wurtzite AlN alloyed with Mg and Si at 8.33% and 8.33% of the cation sites, respectively, (0001) thin film, in-plane biaxial strain 0%, one Al40Mg4Si4N48 quasirandom supercell, homogeneous ferroelectric switching along the path through the planar h-BN-like configuration
functional: HSE06 on r²SCAN+rVV10 geometries
calculated band gap (at the transition state): 4.57 eV